Ti-doped Σ5 (310)[001] symmetric tilt grain boundary in fcc Cu, taking the place of copper atoms, 1.24 solute atoms per square nanometre; r²SCAN; Q_Bader of solute Ti 1.46 e